Calculated properties

r²SCAN+rVV10 gives trigonal Zr₂MoSe₃Te₃ (space group P3m1) an average DOS within approximately ±0.2 eV of the Fermi level of 0.298 states/eV per atom, an arithmetic mean of the Voigt and Reuss shear moduli of 24.33 GPa, a Young's modulus (Voigt–Reuss–Hill average) of 58.67 GPa, a C11 of 99.37 GPa, a C12 of 17.97 GPa and a C13 of 13.06 GPa. optB88-vdW gives trigonal TiPtTe₄ (space group P3̄m1) a formation enthalpy of -0.58 eV/atom. GGA-PBEsol gives tetragonal Sc₃Ni₂Ga (space group P4/mmm) a room-temperature resistivity of 23.2 uOhm cm. HSE predicts that hexagonal Sc₃Cu₃SiGe₂ (space group P6̄2m) has a calculated E_g of 0.00 eV. PET-OMat-S (machine-learned potential) gives rhombohedral CoIr₃Sb₄Te₄ (space group R3) (+2.4% equibiaxial strain in (0001), other strain components zero) a lowest q = 0 optical phonon frequency ν_opt (minus sign if imaginary) of 82.82 cm^-1. r²SCAN predicts that orthorhombic ordered AlP₀.₆As₀.₄ (space group Imm2) (external pressure of 2 GPa) has a calculated E_g of 1.74 eV. TM predicts that Sc4AsSbBi2 (space group P2/m) has an average DOS within approximately ±0.2 eV of the Fermi level of 0.201 states/eV per atom. r²SCAN gives orthorhombic Al₃BP₃As (space group Pmm2) (biaxial ε_∥ = -0.75%, (001) plane) (remark: doubtful) a low-frequency dielectric constant of 10.2. PET-OMAD-S+D3(BJ) (machine-learned potential) gives rhombohedral CaMgBiCl (space group R3̄m) an arithmetic mean of the Voigt and Reuss shear moduli of 23.49 GPa, a Young's modulus (Voigt–Reuss–Hill average) of 59.42 GPa, a C11 of 67.44 GPa, a C12 of 32.34 GPa, a C13 of 26.67 GPa and a C33 of 72.69 GPa. GGA-PBEsol predicts that Ta2Se5 (space group Cmmm) has a formation enthalpy of -0.36 eV/atom. GGA-PBEsol gives BaAg2AuZn (space group I4mm) (remark: without LO-TO splitting) a highest optical phonon frequency at Γ of 181 cm^-1. MACE-MPA-0 (machine-learned potential) gives orthorhombic CaAg₃Ga₂ (space group Cmmm) (biaxial ε_∥ = +2%, (001) plane) an atomic volume of 20.8 Å^3/atom. LDA predicts that trigonal MnRu₃Ga₂ (space group P3̄m1) (cell parameters taken from MnNi₃Ga₂) has an average DOS within approximately ±0.2 eV of the Fermi level of 0.506 states/eV per atom, a spin polarisation near the Fermi level of 12.56 % and a largest local spin magnetic moment μ_spin of 2.194 Bohr magnetons. HSE gives rhombohedral RbLaSTe (space group R3m) a calculated E_g of 2.41 eV. MACE-MPA-0 (machine-learned potential) gives tetragonal Mg₃Y₂La (space group P4/mmm) a lowest q = 0 optical phonon frequency ν_opt (minus sign if imaginary) of 69.52 cm^-1. GGA-PBEsol gives monoclinic Ba₂LuZrO₆ (space group C2/m) a lowest q = 0 optical phonon frequency ν_opt (minus sign if imaginary) of 43.29 cm^-1.